Simulation summary

According to HSE06 on r2SCAN geometries, a Ga atom (bonded to 4 O; 3.47 Å from the defect) at interstitial H (charge -1; as a hydroxyl; nearest metals Zn at 2.5 Å, In at 2.8 Å, Ga at 2.9 Å, In at 2.9 Å and Ga at 3.5 Å) in low-density a-InGaZnO4 (ρ = 4.75 g/cm³) (remark: such values missed their lab check; a learned potential made the glass; it may ionize in a larger cell; metals trap two of the electrons, and in HSE06 such forms are almost never as stable as charge +1; includes a lasting rearrangement of the glass) has a nuclear quadrupole coupling constant C_Q of ⁷¹Ga of -9.1 MHz.